Computed values

Calculations on Fe3 Ga2 in C2/m, monoclinic with r2SCAN yield a site-projected magnetic moment of Ga of -0.08 μB. Calculations on Ni1 Pd2 in Immm, orthorhombic with r2SCAN yield a site-projected magnetic moment of Pd of 0.28 μB.